Calculated properties

With DFT-r2SCAN, we obtain for Li4AgCl5 (space group R-3m) a density of 2.934 g/cm³, a mean distance to the nearest neighbour of 2.587 Å, a lattice constant a of 3.660 Å, a lattice constant c of 45.80 Å and a mean distance from the Li site to its 6 nearest neighbours of 2.570 Å. With rVV10, we obtain for BiSbS2Te (space group Cm) a density of 6.039 g/cm³, a mean distance to the nearest neighbour of 2.876 Å, a lattice constant a of 19.29 Å, a lattice constant b of 4.160 Å, a lattice constant c of 7.219 Å and a β of the conventional cell of 97.16 °.